First-principles data

r²SCAN+rVV10 predicts that the etch step (*O)3SiH + HF(g) + HF(g) → (*O)3SiF + HF(g) + H2(g) (HF replacing H, with a second HF as the proton's relay) on α-cristobalite SiO2(101) with 4.9 Si-H per nm² (1.63 nm² cell) has a lower-bound value of the transition structure's imaginary frequency of 957 cm⁻¹.

PBEsol ΔSCF on r²SCAN+rVV10 geometries gives a Si atom (bonded to 2 H and N, and to Ni of the surface) of intact adsorbed trisilylamine on bare NiSi(010), in the setting Pnma, whose b is the shortest axis (coverage 0.89 per nm²) (remark: not checked against measurements; the thin slab distorts; the surface is metastable, as it has a lower form; partly dissociated, with a bond stretched by over 18%; at best metastable, as a reacted form is lower) a Si 2p3/2 binding energy shift relative to Si bonded to 3 H and N in gas-phase SiH3(NSi2H6), with the work function of the adsorbate-free surface added of -1.73 eV.

r²SCAN ΔSCF on r²SCAN+rVV10 geometries gives a surface Si atom (bonded to O and 2 Si, and to O of the adsorbate; 1.4 Å below the adsorbate-free surface's top heavy atom) beside reacted MeSO3H (split into CH4O2S (with no bond to the surface) and O (on Si)) on Si(100)-(2×1), with one OH and one H on each dimer, and every OH on the same side of the row (coverage 0.85 per nm²) (remark: its lab check passed, but had no case like this; other products may be lower) a Si 2p3/2 BE (vs. E_vac of the adsorbate-free surface, one-point calibration to experiment) of 105.28 eV, a Si 2p3/2 core-level shift with respect to the substrate line of 1.71 eV, an initial-state contribution to the Si 2p3/2 core-level shift relative to the substrate peak of 0.93 eV and a core-hole screening contribution to the Si 2p3/2 BE shift relative to the substrate signal of 0.78 eV.

PBE0-D3(BJ) on r²SCAN+rVV10 geometries predicts that one Ne atom in PSG with a 1:8 P:Si atomic ratio (modeled as Si32P4O74) (at one cell's bottleneck, in a ring of 6 Si and 6 O atoms, centred 2.25 Å from the nearest atom of the undisturbed glass, closest contact Ne to O 2.46 Å) (remark: not checked against measurements; the glass is a bond-switching model; the top is approximate, as no saddle converged) has an activation energy for permeation, from the gas phase to the top of the easiest path through the glass of 0.63 eV and a diffusion energy barrier ΔE_diff (top of the easiest pathway through the glass, with the lowest-energy site as zero) of 0.70 eV.

CCSD(T) with measured sublimation enthalpies predicts that the reaction Ru(cymene)(chd)(g) + 43/2 O2(g) → Ru(s) + 16 CO2(g) + 11 H2O(g) (chd: 1,3-cyclohexadiene, cymene: p-cymene) has a reaction enthalpy ΔH at T = 298 K of -94.80 eV.

ωB97X-D3(BJ) predicts that the gas-phase ligand exchange MoO2Br2 + AlH(CH3)2 → MoH(O)2Br + Al(CH3)2Br has a Mo-H bond length in the first product (bond formed by the reaction) of 1.70 Å, a Mo–H Mayer bond order in the first product (new bond) of 0.93, a charge on Mo in the first product from Hirshfeld population analysis of 0.83 e, a d(Al–Br) of the new bond in the second product of 2.27 Å, an Al-Br Mayer BO (bond formed, product 2) of 1.12 and a Hirshfeld (stockholder) charge on the second product's Al atom of 0.55 e.

optB88-vdW on rev-vdW-DF2 geometries predicts that an ordered monolayer of the alcohol C10H5F17O (R-OH → RO* + H*, R = 1H,1H,2H,2H-perfluorodecyl, H* on a surface anion) on bare (0001)-oriented α-Al2O3 substrate (remark: not checked against measurements; a small difference, which magnifies errors; at one density or more, a surface atom has sunk, which raises the work function, and another form may be as low) has a ΔE per added molecule (2.04 → 2.56 molecules/nm², ΔE < 0 favorable) of -2.3 eV.

r²SCAN+rVV10 predicts that polar orthorhombic Hf0.5Zr0.5O2 (space group 29) with a cation-site Ce fraction of 3.12% (stress-free, one quasi-random Zr16Hf15CeO64 cell, uniform polarization reversal through the tetragonal structure) (remark: this method missed its lab check; real films switch at far lower fields) has an intrinsic coercive field from max. dE/dP along the path, forward switching of 13.4 MV/cm and a theoretical intrinsic coercivity from the steepest slope of the polarization-reversal path, backward of 13.6 MV/cm.

r²SCAN+rVV10 predicts that wz-AlN:B,Gd with 4.17% B and 4.17% Gd as percentages of all cation sites (stress-free, one quasi-random Al44B2Gd2N48 cell) has an average Born effective charge of N perpendicular to the c axis of -2.57 e and an average Born effective charge of N along the c axis of -2.71 e.

r²SCAN-D4/SMD//B3LYP-D4 predicts that the oxidation of the Ge-H bond in the SiGe cluster model Ge(GeH3)2(SiH3)-H by aqueous peracetic acid (3 further explicit waters, etchant at 1 mol/L, one-step oxidation) (remark: this method missed its lab check; the change with temperature is unreliable; B3LYP-D4 and ωB97M-V disagree, so the saddle may be misplaced; ωB97M-V's barriers for Ge and SiGe are far above those from measured etch rates) has a base-10 logarithm of the per-bond Eyring rate in s⁻¹ at 80 °C and an etchant concentration of 1 mol L⁻¹ of 2.4.

r²SCAN+rVV10 gives the reaction HfCl4 → HfCl3* + Cl* at a full inhibitor layer of butanethiol (bound by BuSH + OH* → C4H9S* + H2O; 5.2 per nm²) on amorphous InGaZnO4 with 6.9 OH per nm² (1.16 nm² cell) (remark: not checked against measurements; a surface atom is drawn up, over an unknown barrier; in the adsorbed product the ligand only bridges to the surface; one patch of a glass that a learned potential made; the slab has a lower form) a reaction energy to the adsorbed products, relative to the separated reactants of -0.28 eV.

rev-vdW-DF2 gives an ordered monolayer of the phosphonic acid C11H23O3P (R-PO(OH)2 → RPO3H* + H*, R = undec-10-enyl, H* on a surface anion) on clean (-111) surface of monoclinic HfO2 (4.58 molecules per nm², 2 per cell) (remark: this kind of calculation missed its lab check; such changes were mostly too negative; a proton has passed between the heads, so the equation gives their average form) a vacuum level shift ΔE_vac on coating, excluding band bending of -1.04 eV.

HSE06 ΔSCF predicts that an O atom (bonded to 3 In at 2.07 to 2.18 Å; 2.2 Å from the defect's centre; 4.3 Å into the amorphous InGaZnO4 from the interface) at an O vacancy (charge +2; 5.2 Å into the amorphous InGaZnO4 from the interface) in a stack of amorphous HfO2 on amorphous InGaZnO4 (remark: atoms' shifts narrowly missed their lab check; one small model of the interface; includes a wider rearrangement of the stack; atoms move off their sites) has an O 1s CLS vs. the same atom with the defect absent of 0.38 eV.

RPBE gives BeTa2 [I4/mcm] (remark: not checked against measurements) an electron-phonon interaction constant lambda of 0.494, a transport e-ph coupling strength in the a direction, λtr,a of 0.523, a λtr along the c axis of 0.492 and an ω_log of 15.0 meV.

ωB97M-V/SMD//B3LYP-D4 gives the first transition state in the aqueous cleavage of the Si-O bond of SiH3-OH by HF2⁻ (3 further explicit waters, etchant at 1 mol/L, associative path; at this point: Si-F forms and 2 H transfers) a Si(central)–O(leaving) Wiberg index of 0.72, an intrinsic atomic orbital (IAO) charge on the Si center of 1.04 e, an IAO charge q(O) of the leaving atom of -0.91 e and a Si-F Wiberg bond order (forming bond) of 0.19.

ωB97M-V//ωB97X-D3(BJ) gives the gas-phase dissociative electron attachment e⁻ + InMe2(OPh) → InMe(OPh) + CH3⁻ (remark: not checked against measurements) a thermochemical threshold at 0 K of 2.68 eV.